DFT results

At the r2SCAN+rVV10 with HSE06 band edges level, C on P's site in In7AlP8 (F-43m) (site 16e at 0.88 0.88 0.88, in the growth that favours it most) shows an E_form at the VBM (q = 0) of 2.97 eV and an E_form at the VBM (q = -1) of 3.03 eV.